First-principles data

ordered ZnTe₀.₅Se₀.₅ (P3m1, #156), antisite tellurium on the zinc sublattice, Wyck. 1b, frac. coords. 1/3 2/3 0.47 by DD-RSH-CAM -> (2-/-) thermodynamic transition level above the valence band edge 1.37 eV, (2-/-) thermodynamic transition level below the conduction band edge 0.59 eV
B2 ScRh (Pm-3m), (100) surface, ending in Sc over Rh by DFT-r2SCAN -> work function 3.57 eV
Rb₃MgH₅ (I4/mcm, #140), neutral magnesium vacancy defect, Mg-rich chemical potentials by DFT-r2SCAN -> change in total magnetization 0.0 μ_B
hafnon (HfSiO₄), substitutional molybdenum impurity at the silicon site, in the growth environment that most promotes this defect by r2SCAN with HSE06 band edges -> formation energy in the -4 charge state with the Fermi level at the valence band maximum 27.31 eV
(001)-oriented Sr₁₁Mg₂Si₁₀ surface (C2/m, #12), terminated by a half layer of Sr, with Si beneath by DFT-r2SCAN -> specific surface energy 0.86 J m⁻²
(010)-oriented MnFeGe surface (Pmmn, #59), MnFeGe-terminated, with MnFeGe beneath by DFT-r2SCAN -> work function 4.51 eV
Tm₄O₄(BO₃)Cl (P2₁/c, #14), boron vacancy defect by DFT-HSE06 (remark: 4f levels left out) -> (3-/-) thermodynamic transition level above the valence band edge 3.07 eV, (3-/-) thermodynamic transition level below the conduction band edge 3.46 eV
(314̄2)-oriented NiSc₇Cl₁₂ surface (R3̄, #148), Sc-terminated, with NiSc₅Cl₁₂ beneath by DFT-r2SCAN -> specific surface energy 0.47 J m⁻²
Ca₃Cu₂Zn₂As₄ (P3̄m1, #164), substitutional oxygen impurity at the arsenic site, Wyckoff 2d, x = 1/3, y = 2/3, z = 0.39 by r2SCAN with HSE06 band edges (remark: further charges may be stable) -> (-/0) thermodynamic transition level above the valence band edge 0.01 eV, (-/0) thermodynamic transition level below the conduction band edge 0.66 eV
(101̄1)-oriented D019 Mn₃Ga surface, terminated by 2 Mn, with MnGa beneath by DFT-r2SCAN -> outward displacement of the outermost Mn atoms relative to the slab centre -0.12 Å
(101)-oriented Ti₂O₃ surface (Immm, #71), Ti-terminated, with O beneath by r2SCAN+U -> energy of occupied surface states above the valence band maximum 0.12 eV, scalar surface stress ½ Tr f (positive if tensile) -0.3 N/m
6H-ZnSe (P63mc), (11-20) surface, ending in ZnSe over ZnSe, from the bulk band edges by DFT-HSE06 -> electron affinity 3.86 eV [measured: ZnSe (F-43m): electron affinity = 4.09 eV (300 K)]
(101̄1)-oriented SrBi₂SnS₆ surface (R3, #146), terminated by a half layer of S, with Bi, S and S beneath, from the bulk band edges by r2SCAN+rVV10 -> electron affinity 4.51 eV
(001)-oriented Ca₂Fe₂Si₂C surface (C2/m, #12), Ca-terminated, with Si beneath by DFT-r2SCAN -> work function 2.71 eV
BaSr₂Pt (Cmcm, #63) by r2SCAN+rVV10 -> nearest-neighbour bond length d(Ba–Pt) 3.12 Å, nearest-neighbour bond length d(Sr–Pt) 3.19 Å
Ca2IBr3 (R-3m) by r2SCAN+rVV10 -> theoretical smallest direct gap including spin–orbit coupling (SOC) 4.17 eV
wurtzite AlN (P63mc), Ge on Al's site next to Si on Al's site by DFT-HSE06 -> pairing energy (Ge_Al (q = +1) + Si_Al (q = +1) ⇌ (Ge_Al-Si_Al) (q = +2), positive = bound) -0.58 eV, pairing energy (Ge_Al (q = -1) + Si_Al (q = +1) ⇌ (Ge_Al-Si_Al) (q = 0), positive = bound) 0.80 eV, pairing energy (Ge_Al (q = -1) + Si_Al (q = -1) ⇌ (Ge_Al-Si_Al) (q = -2), positive = bound) 1.13 eV
EuZn2Ge2 (P4/nmm), dilute P solute by DFT-r2SCAN (remark: it replaces Ge) -> enthalpy of dissolution per solute atom at saturation 0.58 eV, solute-induced volume change -2.6 Å³ per solute atom
(001)-oriented MgSnF₄ surface (P1̄, #2), Sn-terminated, with 2 F beneath by DFT-r2SCAN -> specific surface energy 0.17 J m⁻²
MgAgAs-type ScAuSn, substitutional indium impurity at the tin site, in the growth environment that most promotes this defect by r2SCAN with HSE06 band edges (remark: Its formation energy is below zero at every Fermi level, so either the crystal takes up this defect in bulk, or a competing phase that would limit it isn't listed) -> ΔH_f (E_F = E_VBM + E_g/2) -0.24 eV
PrRhSi2 (Cmcm), (110) surface, ending in Pr over Si by DFT-r2SCAN -> scalar surface stress ½ Tr f (positive if tensile) 1.7 N/m
BeGeN₂ (Pna2₁, #33), antisite germanium on the nitrogen sublattice, 4a site (0.09, 0.63, 0.39), in equilibrium with the host's decomposition products by r2SCAN with HSE06 band edges (remark: further charges may be stable) -> formation energy in the +3 charge state with the Fermi level at the valence band maximum 2.87 eV, formation energy in the +2 charge state with the Fermi level at the valence band maximum 3.65 eV, formation energy in the +1 charge state with the Fermi level at the valence band maximum 4.77 eV, formation energy in the 0 charge state with the Fermi level at the valence band maximum 6.75 eV, formation energy in the -1 charge state with the Fermi level at the valence band maximum 9.83 eV
(0001)-oriented Mg₃Nb₆O₁₁ surface (P3̄m1, #164), Mg-terminated, with Mg and 3 O beneath, from the bulk band edges by DFT-HSE06 -> ionization energy 3.95 eV
ordered ZnSiAs₀.₅P₁.₅ (C2, #5), substitutional chromium impurity at the zinc site by r2SCAN with HSE06 band edges -> free-to-bound emission linewidth at 300 K (electron capture in charge state +1) 0.20 eV